| Crystal | Space group | System | Theory | m<sub>e</sub>* [m_e] |
|---|---|---|---|---|
| RhTeBr | R3m | - | rVV10 | 0.62 |
| MgPb2Zn3Te6 | P3m1 | on the lattice of MgHg2Zn3Te6 | r2SCAN | 0.21 |
| C<sub>28</sub>H<sub>30</sub>O<sub>2</sub>S<sub>2</sub> | P-1 | at a pressure of 1.5 GPa | r2SCAN+D4 | 1.35 |
| C<sub>4</sub>H<sub>12</sub>Si | Pnma | - | rVV10 | 0.58 |